DFT results

molybdenum (Im-3m, No. 229), ordered Re-for-Mo substitution (1 per 16 Mo sites), neutral Mo15Re supercell, space group Pm-3m, uniaxial tension along [100], transverse stresses relaxed by r2SCAN → distance between the Mo-Mo neighbours that the load stretches most (at 12.5% tensile strain) 3.571 Å, distance between the Mo-Mo neighbours that the load stretches most (at 13.8% tensile strain) 3.613 Å, distance between the Mo-Mo neighbours that the load stretches most (at 15% tensile strain) 3.663 Å